Computed values

With a study of an altermagnet's splitting in HSE06 (with r²SCAN+U's k-mesh correction), we obtain for Ge2V3O10 (P42/mnm) (remark: from a coarse k-mesh) a mean altermagnetic spin-splitting energy calculated with the HSE06 hybrid functional of 0.015 eV.

With a test of r²SCAN+U's magnetic order (no splitting calculated), we obtain for strontium molybdenum trioxide (SrMoO3) (P-1) a mean altermagnetic spin-splitting energy calculated with the HSE06 hybrid functional of 0.000 eV.

With a test of r²SCAN+U+rVV10's magnetic order (no splitting calculated), we obtain for Ni2GeCl6 (Pnnm) a mean altermagnetic spin-splitting energy calculated with the HSE06 hybrid functional of 0.000 eV.

Calculations on Rb2TcI6 (P21/c) with a study of an altermagnet's splitting in HSE06 (with r²SCAN+rVV10's k-mesh correction) (remark: from a coarse k-mesh) yield a mean altermagnetic spin-splitting energy calculated with the HSE06 hybrid functional of 0.005 eV.

Calculations on NiMnBO3F (Pna21) with a study of an altermagnet's splitting in HSE06 (with r²SCAN+U's k-mesh correction) (remark: from a coarse k-mesh) yield a mean altermagnetic spin-splitting energy calculated with the HSE06 hybrid functional of 0.009 eV.

Calculations on gaspéite (nickel(II) carbonate) with a study of an altermagnet's splitting in HSE06 (with r²SCAN+U's k-mesh correction) yield a mean altermagnetic spin-splitting energy calculated with the HSE06 hybrid functional of 0.068 eV.

With a test of r²SCAN's magnetic order (no splitting calculated), we obtain for AuCuTlO4 (C2/c) a mean altermagnetic spin-splitting energy calculated with the HSE06 hybrid functional of 0.000 eV.

With a study of an altermagnet's splitting in HSE06 (with r²SCAN's k-mesh correction), we obtain for La2Cr2O3Se2 (I4/mmm) (remark: from a coarse k-mesh) a mean altermagnetic spin-splitting energy calculated with the HSE06 hybrid functional of 0.147 eV.

Calculations on Cu2BiTlO4 (Imm2) with a study of an altermagnet's splitting in HSE06 (with r²SCAN+rVV10's k-mesh correction) (remark: from a coarse k-mesh) yield a mean altermagnetic spin-splitting energy calculated with the HSE06 hybrid functional of 0.024 eV.

Calculations on LiMn2ScSe4 (P21/c) with a study of an altermagnet's splitting in HSE06 (with r²SCAN+rVV10's k-mesh correction) yield a mean altermagnetic spin-splitting energy calculated with the HSE06 hybrid functional of 0.065 eV.

With a study of an altermagnet's splitting in HSE06 (with r²SCAN+U's k-mesh correction), we obtain for Li2MnCrO4 (C2/c) a mean altermagnetic spin-splitting energy calculated with the HSE06 hybrid functional of 0.079 eV.

With a test of r²SCAN's magnetic order (no splitting calculated), we obtain for Mn2Sb2Te5 (P63/mmc) a mean altermagnetic spin-splitting energy calculated with the HSE06 hybrid functional of 0.000 eV.

Calculations on CuPb2Li2B4O10 (C2/c) with a study of an altermagnet's splitting in HSE06 (with r²SCAN's k-mesh correction) (remark: from a coarse k-mesh) yield a mean altermagnetic spin-splitting energy calculated with the HSE06 hybrid functional of 0.032 eV.

Calculations on Mn2CN2S (P-6m2) with a study of an altermagnet's splitting in HSE06 (with r²SCAN's k-mesh correction) yield a mean altermagnetic spin-splitting energy calculated with the HSE06 hybrid functional of 0.077 eV.

Calculations on VHf2NaF11 (C2/m) with a test of r²SCAN+U's magnetic order (no splitting calculated) yield a mean altermagnetic spin-splitting energy calculated with the HSE06 hybrid functional of 0.000 eV.

Calculations on MnCu3Se2S2 (Cmm2) with a test of r²SCAN's magnetic order (no splitting calculated) yield a mean altermagnetic spin-splitting energy calculated with the HSE06 hybrid functional of 0.000 eV.

With a study of an altermagnet's splitting in HSE06 (with r²SCAN+U's k-mesh correction), we obtain for chromium(IV) fluoride (CrF4) (I41md) (remark: from a coarse k-mesh) a mean altermagnetic spin-splitting energy calculated with the HSE06 hybrid functional of 0.025 eV.

With a test of r²SCAN's magnetic order (no splitting calculated), we obtain for copper(II) metasilicate (CuSiO3) (Pmma) a mean altermagnetic spin-splitting energy calculated with the HSE06 hybrid functional of 0.000 eV.

Calculations on MnCsHP3O10 (C2) with a test of r²SCAN+U's magnetic order (no splitting calculated) yield a mean altermagnetic spin-splitting energy calculated with the HSE06 hybrid functional of 0.000 eV.

With a test of r²SCAN's magnetic order (no splitting calculated), we obtain for O3-type sodium chromium oxide a mean altermagnetic spin-splitting energy calculated with the HSE06 hybrid functional of 0.000 eV.

Calculations on nickel orthotitanate (Ni2TiO4) (Cmmm) with a study of an altermagnet's splitting in HSE06 (with r²SCAN's k-mesh correction) (remark: from a coarse k-mesh) yield a mean altermagnetic spin-splitting energy calculated with the HSE06 hybrid functional of 0.071 eV.

Calculations on MnPO4·H2O (C2/c) with a test of r²SCAN+U+rVV10's magnetic order (no splitting calculated) yield a mean altermagnetic spin-splitting energy calculated with the HSE06 hybrid functional of 0.000 eV.

With a test of r²SCAN+U's magnetic order (no splitting calculated), we obtain for PtCoNd2O6 (P21/c) a mean altermagnetic spin-splitting energy calculated with the HSE06 hybrid functional of 0.000 eV.

With a study of an altermagnet's splitting in HSE06 (with r²SCAN+U's k-mesh correction), we obtain for Cr2LiF6 (P42nm) a mean altermagnetic spin-splitting energy calculated with the HSE06 hybrid functional of 0.008 eV.